First-principles data

An oxygen–zinc defect pair (O_P–Zn_Ga) in gallium phosphide (charge -1, spin 1/2, about Cs symmetry, nucleus: Zn with 1 O at 2.12 Å and 3 P at 2.38 to 2.40 Å, part of the defect, 3.61 Å from the atom with the most spin) was studied in DD-PBE0 on HSE06 geometries (remark: this charge is never the stable one), where its quadrupole coupling eQVzz/h of ⁶⁷Zn equals 9.84 MHz and its net spin on the atom (in its Voronoi cell) equals 0.022 electrons.
Within HISS, interstitial H near the interface of amorphous Al2O3 on monolayer MoS2 (0.4 Å into the monolayer MoS2 from interface 2, bonded to 1 O at charge +1, bonded to 1 Al at charge -1) (remark: one site in one model; a metastable level in HSE06; not converged with the cell's size; its depth differs with its charge; the same calculation in HSE06 missed its lab check) is found to have a transition level above valence band of monolayer MoS2 (0/-1) of 0.71 eV.
An In atom (bonded to 5 O at 2.06 to 2.19 Å; 3.3 Å from the defect's centre; 1.3 Å into the amorphous In2O3 from the interface) at an O vacancy with 2 La in place of 2 Hf beside it (charge 0; 1.6 Å into the amorphous HfO2 from the interface) in a stack of a-HfO2/a-In2O3 stack was studied in r²SCAN ΔSCF on HSE06 geometries (remark: atoms' shifts narrowly missed their lab check; one small model of the interface; includes a wider rearrangement of the stack), where its core-level In 3d binding-energy shift (relative to the mean line inside the amorphous In2O3 without the defect) equals 0.30 eV.
Within r²SCAN+rVV10, the ligand transfer F* + AlCl(CH3)2 → Cl* + AlF(CH3)2, which hands Cl to the added Zr atom (originally bonded to 6 F) on β-ZrF4(100) with one additional formula unit of ZrF4 (1.54 nm² cell) (remark: the saddle may be that of another motion) is found to have a Bader charge of the reacting F atom at the transition state of -0.84 e, a Bader charge of the reacting Zr atom at the transition state of 2.75 e, a Bader charge of the reacting Al atom at the transition state of 2.45 e and a Bader charge of the reacting Cl atom at the transition state of -0.65 e.
Within r2SCAN meta-GGA, the 11 non-hydroxyl O atoms (those within 4 Å of the defect) at interstitial H (charge +1; as a hydroxyl; nearest metals Ga at 2.4 Å, Zn at 2.6 Å, Ga at 3.2 Å, Zn at 3.4 Å and Zn at 3.6 Å) in a-Ga-Zn-O (cation ratio Ga:Zn = 1:1) (remark: not checked against measurements; a learned potential made the glass; includes a lasting rearrangement of the glass; without the cell's charged background, about 0.2 eV higher per unit of positive charge) is found to have a mean initial-state O 1s binding-energy shift (relative to the same atoms without the defect) of 0.02 eV.
Within r²SCAN ΔSCF on r²SCAN+rVV10 geometries, an S atom (in SH; bonded to H, and to Ga of the surface; accepting an H bond from O) of the adsorbed product of the step OH* + H2S → SH* + H2O on hydroxylated β-Ga2O3(010), with 5.8 terminal OH and 5.8 bridging OH per nm² (coverage 0.73 per nm²) (remark: its lab check passed, but had no case like this; the product may have lower forms) is found to have a core-level S 2p3/2 binding energy (from the vacuum level of the adsorbate-free surface, calibrated to one measured line) of 167.26 eV.
A germanium substitutional on bismuth in paraguanajuatite (bismuth selenide) was studied in HSE06 hybrid DFT (remark: this method missed its lab check), where its highest stable charge equals 1 e and its lowest stable charge equals -1 e.
Within ωB97M-V/SMD//B3LYP-D4, the first intermediate (IM1) in the aqueous reaction of the H2F3⁻ ion with Si(NHSiH3)(NH2)2-NHSiH3 (silicon nitride cluster model, Si-N cleavage) (3 further explicit waters, etchant at 1 mol/L, associative path; at this point: adduct) is found to have a Si-N Wiberg bond order (bond to the leaving group) of 0.75, an intrinsic atomic orbital charge on the central Si of 1.76 e, an intrinsic atomic orbital charge on the leaving N of -1.19 e and a Si-F Wiberg bond order (new bond) of 0.45.
An O atom (bonded to 2 In and 1 Ga; 2.01 Å from the defect) at interstitial H (charge +1; as a hydroxyl; nearest metals Ga at 2.3 Å, Ga at 2.6 Å, In at 2.6 Å, In at 3.0 Å and Ga at 3.0 Å) in amorphous oxide with a metal composition of In:Ga:Zn = 2:3:1 was studied in r2SCAN meta-GGA (remark: not checked against measurements; a learned potential made the glass; without the cell's charged background, about 0.2 eV higher per unit of positive charge; with the core hole its sign may differ), where its initial-state O 1s binding-energy shift (relative to its element's mean in the defect-free film) equals 0.20 eV and its initial-state O 1s binding-energy shift (relative to the same atom without the defect) equals 0.19 eV.
Ru diffusion along the coincidence interface of Cu(111) with bcc Ta(110) (matched at 14:10 surface cells, rotated by 10.2°, Ta strained by 3.1% and -2.7%) was studied in r2SCAN meta-GGA (remark: this method missed its lab check; an idealized interface; may depend on the cell's width), where its segregation energy from its most stable site in bulk Cu (negative if bound) equals -1.23 eV.
Within LAK on r²SCAN geometries, C2/m β-Ga2O3 with 1.67% V substitution on the Ga sublattice (6.3×10²⁰ dopants/cm³) (periodic array of neutral dopants, site beside 6 O, at the undoped r2SCAN lattice, no spin-orbit coupling) (remark: not checked against measurements) is found to have a mean energy of the second-lowest minority-spin V d level in the conduction band (above the valence band edge) of 5.78 eV, a bottom of the second-lowest minority-spin V d level in the conduction band (above the valence band edge) of 5.59 eV, a top of the second-lowest minority-spin V d level in the conduction band (above the valence band edge) of 6.00 eV, a filling of the second-lowest minority-spin V d level in the conduction band of 0.0 % and a share on V of the second-lowest minority-spin V d level in the conduction band of 62 %.
Within optB88-vdW//rev-vdW-DF2, the reaction Si2Cl6* → 2 SiCl3* on Si/Ti-terminated C54-TiSi2(131) (axes a < b < c) (remark: the same calculation in rev-vdW-DF2 missed its lab check; the path may rise further; only an estimate, as no saddle converged) is found to have an activation barrier from the adsorbed reactant of 0.44 eV and an energy of the transition state relative to the gas-phase reactant of -0.86 eV.
An arsenic–antimony defect pair (As_Si–Sb_Si) in silicon (net spin 1 μB at charge +1 and 0 μB at charge 0) was studied in r2SCAN meta-GGA (remark: it has rearranged away from the named sites; the pair isn't bound at some charges; this method missed its lab check), where its transition level above valence band (+1/0) equals 0.67 eV and its transition level below conduction band (+1/0) equals 0.10 eV.
gaseous PtMe2 (name: dimethylplatinum) was studied in binary-encounter-Bethe (BEB) theory on G0W0 levels//ωB97X-D3(BJ) (remark: not checked against measurements), where its total electron-impact ionization cross section at 70 eV equals 15.0 Å², its total electron-impact ionization cross section at 100 eV equals 14.4 Å², its total electron-impact ionization cross section at 200 eV equals 11.3 Å², its total electron-impact ionization cross section at 500 eV equals 6.65 Å² and its total electron-impact ionization cross section at 1000 eV equals 4.03 Å².
Interstitial N in zinc-blende GeSi (F-43m) (ordered model, charge +1, no free-carrier scattering, 1e20 defects/cm³) was studied in r²SCAN + T-matrix and Boltzmann transport (remark: this method missed its lab check on dopants that give free carriers; rough, as its electronic state depends on the k-points; the real, disordered material conducts heat much less well), where its reduction of the lattice thermal conductivity at 300 K equals 68 % and its added thermal resistivity at 300 K equals 17 m K/kW.
Within HSE06 hybrid DFT, a gold substitutional on silicon in 4H-silicon carbide (4H polytype, charge 0, spin 3/2, on the hexagonal site of Si, about C3v symmetry, nucleus: C with 3 Si at 1.85 Å and 1 Au at 2.13 Å, 2.13 Å from the atom with the most spin) is found to have an isotropic ¹³C hyperfine coupling a of 14.5 MHz, an axial ¹³C hyperfine coupling b (A∥ = a + 2b) of 10.6 MHz, a net spin on the atom (in its Voronoi cell) of 0.385 electrons, a net s spin on the atom (in its PAW sphere) of 0.013 electrons and a net p spin on the atom (in its PAW sphere) of 0.199 electrons.
Al on Hf's site next to W on Hf's site in HfZrO4 (Pc) (polar orthorhombic phase, Hf and Zr in alternate (001) planes, charge -1, spin 1, about C1 symmetry, nucleus: Hf with 7 O at 2.05 to 2.26 Å, 3.54 Å from the atom with the most spin) was studied in HSE06 hybrid DFT (remark: hardly checked against measurements for such a metal; the isotropic part lacks core polarization), where its principal ¹⁷⁷Hf hyperfine value (smallest in size) equals 3.43 MHz, its principal ¹⁷⁷Hf hyperfine value (middle in size) equals 3.62 MHz and its principal ¹⁷⁷Hf hyperfine value (largest in size) equals 4.26 MHz.
A technetium substitutional on indium in indium phosphide (net spin 2 μB at charge +2 and 1 μB at charge +1) was studied in r2SCAN meta-GGA (remark: one charge would lose its carrier to a band; such barriers missed their lab check, and real ones can be far lower), where its classical capture barrier from the configuration-coordinate curves (hole capture at charge +1) equals 0.04 eV and its Marcus capture barrier (hole capture at charge +1) equals 0.04 eV.
the gas-phase dissociation Sn(MeCp)2⁻ (rearranged) → Sn(MeCp) + MeCp⁻ was studied in ωB97M-V//ωB97X-D3(BJ) (remark: not checked against measurements), where its dissociation energy at 0 K equals 1.38 eV.
Within ωB97M-V/C-PCM//B3LYP-D4, aq. H2O2 oxidation of Si(OH)3-Ge(GeH3)3 (Si-Ge bond, SiGe cluster model) (3 further explicit waters, etchant at 1 mol/L, multistep oxidation) (remark: this method missed its lab check; in ωB97M-V/SMD it lies below a neighboring minimum, so is no barrier from that side) is found to have a Gibbs energy of the first transition state relative to the separated reactants (Si-O forms and H transfer, 25 °C) of 74.9 kJ/mol.
Within DD-r²SCAN, a germanium–sodium defect pair (Ge_Si–Na_i) in alpha-quartz silica (#154) (net spin 0 μB at charge +1 and 1 μB at charge 0, in a metastable form at charge 0) (remark: one charge is never the lowest (negative U); such values missed their lab check) is found to have a vertical photoionization energy (electron release from charge 0) of 5.44 eV and a vertical emission energy if radiative (hole capture at charge 0) of 5.14 eV.
the gas-phase reaction MoI4 + CH3OH → Mo(CH3O)I3 + HI was studied in ωB97X-D3(BJ), where its Mo-I distance (reacting bond in the first reactant) equals 2.53 Å, its Mo-I Mayer bond order (reacting bond in the first reactant) equals 1.28, its Hirshfeld charge on the Mo in the first reactant equals 0.34 e, its H-O distance (reacting bond in the second reactant) equals 0.96 Å and its H-O Mayer bond order (reacting bond in the second reactant) equals 0.98.
Within rev-vdW-DF2, the band of the antisymmetric C-H stretch of CH3 bonded to N (2 modes per cell) at the reacting site after the step SiMe3(NMe2) → SiMe3* + NMe2* on pristine Cu(111) slab (0.9 nm² cell) (remark: such values missed their lab check in r2SCAN+rVV10; the product may have lower forms) is found to have a harmonic wavenumber (intensity-weighted mean) of 2926 cm-1.
a Pca2_1 HfO2 (010) slab in vacuum (6 cation layers) (polar axis c, 2×1 cell, bare, doped with 1 La for Hf and 1 interstitial H per 53 Å² cell, dopants in the second cation layer at the face with the higher vacuum level before doping) was studied in r²SCAN on r²SCAN+rVV10 geometries (remark: the same calculation in r2SCAN+rVV10 missed its lab check), where its segregation energy from the film's middle (negative if favorable) equals -0.620 eV per La.
A magnesium–vacancy defect pair (Mg_Ga–V_N) in gallium nitride (net spin 1 μB at charge +1 and 0 μB at charge 0) was studied in r2SCAN meta-GGA (remark: one charge is never the lowest (negative U); such values missed their lab check), where its effective phonon energy (charge +1, along the +1/0 configuration coordinate) equals 20 meV, its relaxation energy (charge 0, from the geometry of charge +1) equals 0.88 eV, its Huang Rhys factor (charge 0, from the geometry of charge +1) equals 32, its effective phonon energy (charge 0, along the +1/0 configuration coordinate) equals 24 meV and its emission width at 0 K (electron capture at charge +1) equals 0.41 eV.
the third transition state in the aqueous cleavage of the Si-O bond of Si(CH3)(OH)2-OSiH3 (a cluster model of a low-k organosilicate) by H2O2 (keeping its O-O bond) (3 further explicit waters, etchant at 1 mol/L, associative path; at this point: Si-O breaks) was studied in ωB97M-V/SMD//B3LYP-D4, where its Si-O Wiberg bond order (bond to the leaving group) equals 0.17, its intrinsic atomic orbital charge on the central Si equals 1.80 e and its intrinsic atomic orbital charge on the leaving O equals -0.88 e.
Within rev-vdW-DF2//r²SCAN+rVV10, the reaction Sc* + NH3(g) → Sc(NH3)* at a top Sc atom (originally bonded to 6 F) on ScF3(100) at its sixfold site (1.62 nm² cell) (remark: not checked against measurements; a state may be metastable) is found to have a reaction energy of the ligand's uptake of -1.20 eV.
Within r2SCAN meta-GGA, In_Mg-doped MgZnO2 (Pmc2_1, 3.12% of Mg sites, 6.6×10^20 cm^-3) (ordered alloy, periodic array of neutral dopants, at the undoped r2SCAN lattice) (remark: not checked against measurements) is found to have a change from spin-orbit coupling in the Fermi level's depth in the band (undoped host with as many electrons in rigid bands) of 0.000 eV.
An O atom (bonded to 3 In; 2.39 Å from the defect) at interstitial H (charge -1; as H on metal; nearest metals In at 1.8 Å, In at 1.8 Å, Ga at 3.0 Å, Ga at 3.1 Å and In at 3.3 Å) in amorphous In-Ga oxide (In:Ga = 2:1) was studied in r2SCAN meta-GGA (remark: such values missed their lab check; a learned potential made the glass; usually not the lowest form at this charge), where its quadrupole coupling C_Q of ¹⁷O equals 6.23 MHz and its field-gradient asymmetry η equals 0.48.
the gas-phase dissociative ionization e⁻ + BMe2(SiMe3) → BMe2 + SiMe3⁺ + 2 e⁻ was studied in CCSD(T)//ωB97X-D3(BJ) (remark: not checked against measurements), where its thermochemical threshold energy at 0 K equals 9.92 eV.
Within r2SCAN meta-GGA, an O atom (bonded to 1 Ga and 3 Zn; 3.64 Å from the defect) at an O vacancy (charge 0; the missing O was bonded to 1 Ga and 3 Zn; nearest metals Zn at 1.4 Å, Zn at 1.8 Å, Zn at 1.8 Å, Ga at 3.2 Å and Zn at 3.2 Å) in a-Ga-Zn-O (cation ratio Ga:Zn = 1:2) (remark: such values missed their lab check; a learned potential made the glass; includes a lasting rearrangement of the glass; the sign means little, as η is near 1) is found to have a quadrupole coupling C_Q of ¹⁷O of -2.62 MHz and a field-gradient asymmetry η of 0.92.
Within HSE06 on r²SCAN geometries, an O atom (bonded to 3 In and 1 Zn at 2.01 to 2.31 Å) in a-In-Zn-O (cation ratio In:Zn = 5:1) (defect-free, quenched sample 3) (remark: such values missed their lab check; a learned potential made the glass) is found to have a quadrupole coupling C_Q of ¹⁷O of -1.82 MHz.